HSE12s+SOC run on HgCdOSe (Pca2₁, orthorhombic), (100) surface plane, 13.4 Å film (remark: doubtful: this k-mesh is coarse for a metal) finished: electron affinity = 4.92 eV
PBEsol+D3(BJ) run on Zn₂Hg₂CdS₅ (R3m, rhombohedral), (11-20) surface plane, 4.0 Å film finished: electron affinity = 3.64 eV
MS0 run on InSbO₃ (R-3, rhombohedral), sheet, 3 layers finished: electron affinity = 2.25 eV
DFT-LDA run on Pb₅STe₄ (R-3m, rhombohedral), (11-20) surface plane, 9.0 Å film finished: electron affinity = 4.07 eV